| compound | case | method | remark | initial-state O 1s binding-energy shift (relative to its element's mean in the defect-free film) [eV] | initial-state O 1s binding-energy shift (relative to the same atom without the defect) [eV] |
|---|---|---|---|---|---|
| glassy InGaZnO₄ | O atom (bonded to 1 In and 3 Zn; 3.80 Å from the defect) at an O vacancy (charge 0; the missing O was bonded to 3 In and 1 Ga; nearest metals In at 1.8 Å, In at 2.0 Å, In at 2.2 Å, Ga at 2.4 Å and Ga at 3.3 Å) | DFT (r2SCAN) | not checked against measurements; a learned potential made the glass; with the core hole its sign may differ | -0.14 | -0.23 |
| amorphous In-Ga-Zn oxide (In:Ga:Zn = 2:1:1) | O atom (bonded to 2 In and 1 Zn; to 2 In, 1 Ga and 1 Zn without the defect; 2.89 Å from the defect) at interstitial H (charge -1; as H on metal; nearest metals Zn at 1.6 Å, In at 2.1 Å, Ga at 2.7 Å, Zn at 2.8 Å and In at 3.2 Å) | DFT (r2SCAN) | not checked against measurements; a learned potential made the glass; usually not the lowest form at this charge; without the cell's charged background, about 0.2 eV higher per unit of positive charge; with the core hole its sign may differ | -0.28 | -0.12 |